Computed values

compound; space group; functional; result
CaPd4P2; Cmmm, No. 65; DFT-r2SCAN; "elastic modulus c11 195 GPa; elastic modulus c12 121 GPa; elastic modulus c13 71.5 GPa; elastic modulus c22 207 GPa; elastic modulus c23 123 GPa; elastic modulus c33 191 GPa"
La2RhIr3Ge4; P-4m2, No. 115; DFT-r2SCAN; "elastic modulus c11 221 GPa; elastic modulus c12 121 GPa; elastic modulus c13 124 GPa; elastic modulus c33 229 GPa; elastic modulus c44 65.3 GPa; elastic modulus c66 46.8 GPa"
Zr3SbN; Cmcm, No. 63; DFT-r2SCAN; "elastic modulus c11 224 GPa; elastic modulus c12 107 GPa; elastic modulus c13 121 GPa; elastic modulus c22 179 GPa; elastic modulus c23 123 GPa; elastic modulus c33 276 GPa"
Ba2LaBiO6; P2_1/c, No. 14; DFT-r2SCAN; "elastic modulus c11 182 GPa; elastic modulus c12 98.3 GPa; elastic modulus c13 81.9 GPa; elastic modulus c22 175 GPa; elastic modulus c23 61.9 GPa; elastic modulus c33 196 GPa"
CaMnAl9; P6_3/mmc, No. 194; DFT-r2SCAN; "elastic modulus c11 85.1 GPa; elastic modulus c12 74.0 GPa; elastic modulus c13 53.4 GPa; elastic modulus c33 146 GPa; elastic modulus c44 41.0 GPa"
Nb3Ru5B2; P4/mbm, No. 127; DFT-r2SCAN; "elastic modulus c11 477 GPa; elastic modulus c12 200 GPa; elastic modulus c13 176 GPa; elastic modulus c33 536 GPa; elastic modulus c44 163 GPa; elastic modulus c66 157 GPa"
SrNi2Rh3; P6/mmm, No. 191; DFT-r2SCAN; "elastic modulus c11 230 GPa; elastic modulus c12 100 GPa; elastic modulus c13 107 GPa; elastic modulus c33 263 GPa; elastic modulus c44 76.0 GPa"
Ba2CaV2Si4O14; P1; r2SCAN+U; "elastic modulus c45 0.1 GPa; elastic modulus c46 9.0 GPa; elastic modulus c56 4.7 GPa"
W2Mo8Cr; C2/m, No. 12; DFT-r2SCAN; elastic modulus c46 1.2 GPa
TaCo3B2; Imma, No. 74; DFT-r2SCAN; "elastic modulus c11 523 GPa; elastic modulus c12 128 GPa; elastic modulus c13 201 GPa; elastic modulus c22 575 GPa; elastic modulus c23 160 GPa; elastic modulus c33 516 GPa"
Sc4Rh2CuZn; R-3m, No. 166; DFT-r2SCAN; "elastic modulus c11 174 GPa; elastic modulus c12 89.4 GPa; elastic modulus c13 84.9 GPa; elastic modulus c33 178 GPa; elastic modulus c44 38.0 GPa; elastic modulus c14 -6.3 GPa"
YRh3Ge2; Imma, No. 74; DFT-r2SCAN; "elastic modulus c44 93.1 GPa; elastic modulus c55 73.5 GPa; elastic modulus c66 76.9 GPa"
Sr3Ag3Au2; Cmcm, No. 63; DFT-r2SCAN; "elastic modulus c44 18.4 GPa; elastic modulus c55 21.1 GPa; elastic modulus c66 18.7 GPa"
In2VF6; P21/c; r2SCAN+U; "elastic modulus c11 31.0 GPa; elastic modulus c12 3.6 GPa; elastic modulus c13 24.3 GPa; elastic modulus c22 33.9 GPa; elastic modulus c23 14.7 GPa; elastic modulus c33 62.3 GPa"
SrY2Ni4Ga2; C2/m, No. 12; DFT-r2SCAN; "elastic modulus c11 116 GPa; elastic modulus c12 59.3 GPa; elastic modulus c13 61.0 GPa; elastic modulus c22 163 GPa; elastic modulus c23 76.3 GPa; elastic modulus c33 142 GPa"
C11H10N2O; Cc, No. 9; r2SCAN+rVV10; elastic modulus c46 0.5 GPa